* W2MnFe (P4/mmm, #123), cell parameters taken from V2MnFe: LAK density of states within about 0.2 eV of the Fermi level 0.639 states/eV per atom, spin polarisation near the Fermi level 20.06 %, largest spin moment on one atom 2.103 μB
* Mn3Co2Ni (Cmmm, #65): GGA-PBE density of states within about 0.2 eV of the Fermi level 0.763 states/eV per atom, spin polarisation near the Fermi level 62.95 %, largest spin moment on one atom 3.089 μB
* ordered Zr0.5Hf0.5MoSi2 (Pmm2, #25): WC density of states within about 0.2 eV of the Fermi level 0.599 states/eV per atom
* Au2SrSnO4 (P-3m1): LDA (remark: doubtful) density of states within about 0.2 eV of the Fermi level 0.687 states/eV per atom
* alpha-Sn (Fd-3m): PBE+SOC (remark: doubtful) density of states within about 0.2 eV of the Fermi level 0.077 states/eV per atom
* CaCuOSe (Pmmm), on the lattice of CaCuOS: GGA-PBEsol density of states within about 0.2 eV of the Fermi level 0.253 states/eV per atom, mean Fermi velocity 6.044 10⁵ m/s
* HfTa3C4 (C2/m, #12), biaxially strained by +1% in the (100) plane: r²SCAN density of states within about 0.2 eV of the Fermi level 0.285 states/eV per atom, energy relative to the unstrained cell 4.488 meV/atom, mean in-plane stress, positive in tension 6.259 GPa
* BaRhAgAs2 (I-4m2, #119), biaxially strained by -3% in the (001) plane: GGA-PBEsol density of states within about 0.2 eV of the Fermi level 0.810 states/eV per atom, energy relative to the unstrained cell 6.486 meV/atom, mean in-plane stress, positive in tension -1.562 GPa
* AuAg2In2 (Aea2): GGA-PBEsol density of states within about 0.2 eV of the Fermi level 0.378 states/eV per atom
* TaWCo (P3m1, #156): r²SCAN density of states within about 0.2 eV of the Fermi level 0.959 states/eV per atom, mean Fermi velocity 2.921 10⁵ m/s, spin polarisation near the Fermi level -31.67 %, largest spin moment on one atom 1.559 μB
* SnCd2Se2Te (P3m1), at 6 GPa: PW91 density of states within about 0.2 eV of the Fermi level 0.151 states/eV per atom
* Pd5InAs (P4/mmm, #123), +2% biaxial strain in (001), no Poisson relaxation: GGA-PBE density of states within about 0.2 eV of the Fermi level 0.205 states/eV per atom, energy relative to the unstrained cell 12.52 meV/atom, mean in-plane stress, positive in tension 5.761 GPa